Calculations on the recoil ejection of Hf from the surface of fluorinated (001) surface of monoclinic HfO2 with 7.6 bridging F per nm² (kick 25° from the outward normal at a random open azimuth to the Hf atom, which has 4 Hf-O and 2 Hf-F bonds to the surface and lies 1.13 Å below the highest atom, 1.06 nm² cell at 0 K, one trajectory after a recoil of 30.67 eV) with r2SCAN molecular dynamics (remark: may be off, as the trajectory didn't conserve energy well) yield a Hf2F2O3 desorption angle, measured from the normal as it comes clear of 61 deg, a lateral kinetic energy of Hf2F2O3 as it clears the surface of 3.89 eV, a rovibrational kinetic energy of Hf2F2O3 as it clears the surface of 3.08 eV, an instantaneous kinetic energy of the substrate atoms as the Hf2F2O3 breaks clear of 4.26 eV and a maximum displacement magnitude among slab atoms when the Hf2F2O3 has just cleared the surface of 2.53 Å.